hexagonal Ru-Rh compound Ru3Rh (P-6m2, hexagonal)
functional: r²SCAN
elastic-constant Debye temperature TD: 524.6 K

orthorhombic zirconium oxide ZrO2 (Pbcn, orthorhombic)
functional: GGA-PBEsol
a: 4.859 Å
length of lattice vector b: 5.827 Å
lattice constant c: 16.07 Å
mass density: 5.397 g/cm^3
mean nearest-neighbor separation: 2.076 Å
shortest bond length from Zr to its first coordination sphere: 2.033 Å
expt.: ZrO2 (baddeleyite, P21/c): density = 5.89 g/cm³

ZrWO5 (I4mm), at 5 GPa
functional: GGA-PBEsol
volume per atom: 19 Å³ per atom

zinc tin oxide ZnSnO2, 2D slab
functional: GGA-PBEsol
remark: doubtful
conduction band minimum below the vacuum level: 2.0 eV

monoclinic copper gallium tungsten oxide CuGaW2O8 (C2/c, monoclinic), +2% (100) biaxial strain
functional: r²SCAN
volume per atom: 11 Å³ per atom

β-quartz SiO2
functional: PBE+D3
remark: doubtful: it includes the strain energy of another functional's geometry
energy difference ΔE with respect to the P3221 phase: 24.17 meV atom⁻¹

orthorhombic magnesium cadmium oxide Mg2CdO3 (Immm, orthorhombic), +1.5% (001) biaxial strain
functional: GGA-PBEsol
mh* (harmonic average over directions): 1.162 m₀
energy difference ΔE with respect to the unstrained lattice: 4.194 meV atom⁻¹
average in-plane normal stress (+ tensile, − compressive): 4.339 GPa

GeSSe (P3m1)
functional: LDA
ΔEf: -0.2 eV atom⁻¹

D022 Mn3Ga (I4/mmm, tetragonal), +2% axial strain in the [100] direction
functional: GGA-PBEsol
density of states within about 0.2 eV of the Fermi energy: 0.848 states/eV per atom
⟨vF⟩: 2.809 10⁵ m/s
spin polarization ratio near the Fermi energy: -48.02 %
maximum site-projected spin moment: 2.489 μ_B
energy difference ΔE with respect to the unstrained lattice: 0.711 meV atom⁻¹
uniaxial stress (tension positive): 1.122 GPa
expt.: unstrained Mn3Ga (D0_22, I4/mmm): ordered moment = 3.29 μB (for Mn, 2b site, total magnitude, tilted 21 deg from c-axis, neutron diffraction)

orthorhombic ordered In0.25Al0.75Sb (Amm2, orthorhombic), +2% axial strain in the [001] direction
functional: HSE06@PBE
computed band gap: 1.2 eV

orthorhombic potassium gold sulfide KAuS (Cmcm, orthorhombic), -0.8% axial strain in the [001] direction
functional: GGA-PBEsol
CBM effective mass: 0.43 m₀

tetragonal Co-Fe compound CoFe (P4/nmm, tetragonal)
functional: WC
computed band gap: 0.0 eV
expt.: CoFe (phase not stated): band gap = 0 eV (metallic, no gap)

orthorhombic magnesium tin oxide MgSnO2 (Imma, orthorhombic), Imm2 ordering
functional: PET-MAD-S 1.6 (machine-learned potential)
volume per atom: 18 Å³ per atom

Hf2CN (Cm)
functional: GGA-PBE
density of states within about 0.4 eV of the Fermi energy: 0.341 states/eV per atom
energy difference ΔE with respect to the C2/m ordered configuration: -4.304 meV atom⁻¹

hexagonal Hg1 Pb1 Se1 Te1 (P6_3mc, hexagonal), +1.6% (0001) biaxial strain
functional: PET-OMAD-S+D3(BJ) (machine-learned potential)
energy difference ΔE with respect to the unstrained lattice: 2.711 meV atom⁻¹
average in-plane normal stress (+ tensile, − compressive): 0.818 GPa

cubic scandium antimonide ScSb (Fm-3m, cubic), lattice fixed to that of ScBi
functional: LDA+SOC
computed band gap: 0.0 eV

trigonal tungsten molybdenum vanadium sulfide WMo2VS8 (P3m1, trigonal), +1.5% (0001) biaxial strain
functional: PBE+D3(BJ)
magnetic moment per atom: 0.1 μB/atom

CuZn2GaS4 (I-42m), +1% uniaxial strain along [001]
functional: GGA-PBEsol
min. optical phonon freq. at Γ (imag. as negative): 86.75 cm⁻¹

cubic Na3SbSe4, +2% (001) biaxial strain
functional: HSE03
computed min. direct gap: 1.653 eV

cubic Ir-In compound Ir3In (Pm-3m, cubic)
functional: MS2
remark: doubtful
⟨vF⟩: 3.223 10⁵ m/s

orthorhombic tin strontium hafnium oxide SnSrHf2O6 (Pmm2, orthorhombic)
functional: GGA-PBE
computed min. direct gap: 3.200 eV

InAl2 (I4/mmm), at 12 GPa
functional: GGA-PBE
remark: doubtful
⟨vF⟩: 11.76 10⁵ m/s

orthorhombic Ag1 O5 Se1 V1 (Pbcm, orthorhombic), +1.5% (100) biaxial strain
functional: MACE-MPA-0 (machine-learned potential)
volume per atom: 14 Å³ per atom

CsCd4P3 (R-3m)
functional: PET-OMat-S (machine-learned potential)
arithmetic mean of the Voigt and Reuss shear moduli: 20.63 GPa
isotropic Young's modulus in the Voigt–Reuss–Hill (VRH) scheme: 51.97 GPa
elastic modulus C11: 76.85 GPa
elastic modulus C12: 28.33 GPa
elastic modulus C13: 18.77 GPa
elastic modulus C33: 49.23 GPa